Calculated properties

hydroxylated (001) surface of anatase TiO₂ with 4.7 terminal OH groups per nm², surface Ti atom (bonded to 5 O, and to Cl of the adsorbate; 1.6 Å below the adsorbate-free surface's top heavy atom; one of 2 alike) beside intact adsorbed SiCl4, θ = 0.78 nm⁻² | HSE06 ΔSCF on r²SCAN+rVV10 geometries (remark: its lab check passed, but had no case like this; the real surface's full reconstruction is left out; its calibration, in a metal, may not carry over; less sure for a transition metal in a compound) | BE(Ti 2p3/2) relative to E_vac of the surface prior to adsorption (single-line experimental calibration): 463.74 eV
clean TiN(100), surface Ti atom (bonded to 5 N, and to S of the adsorbate; level with the adsorbate-free surface's top heavy atom; one of 2 alike) beside reacted SF4 (split into FS (on Ti) and 3 × F (on Ti)), θ = 0.86 nm⁻² | r²SCAN ΔSCF on r²SCAN+rVV10 geometries (remark: its lab check passed, but had no case like this; its calibration, in a metal, may not carry over; other products may be lower) | Ti 2p3/2 core-level binding energy relative to E_F (calibrated against one experimental peak): 454.99 eV
bare, unpassivated (001) surface of the C54 polymorph of TiSi₂, surface Ti atom (bonded to 8 Si, and to Cl of the adsorbate; level with the adsorbate-free surface's top heavy atom; one of 3 alike) beside reacted WCl5 (split into Cl4W (on Si and Ti) and Cl (on Ti)), θ = 0.64 nm⁻² | PBEsol ΔSCF on r²SCAN+rVV10 geometries (remark: its lab check passed, but had no case like this; the thin slab distorts; the surface is metastable, as it has a lower form; its calibration, in a metal, may not carry over; other products may be lower) | Ti 2p3/2 core-level binding energy relative to E_F (calibrated against one experimental peak): 453.93 eV